Sn3TeSe5 (space group R3) was studied in optPBE-vdW (remark: without LO-TO splitting), where its top optical phonon equals 221 cm⁻¹.
ordered Rb0.5K0.25Na0.25AuSe0.5S0.5 (space group Imm2) was studied in HSE06 (remark: doubtful: the cell and its end members may not have kept one structure), where its energy of mixing from RbKAu2SeS and RbNaAu2SeS in the Amm2 structure equals 3.720 meV/atom.
PdAu2Zn (space group I-4m2) was studied in LDA, where its calculated band gap equals 0.00 eV.
SnZn3Se2Te2 (space group Amm2) was studied in r2SCAN, where its mean electron mass equals 0.32 electron masses.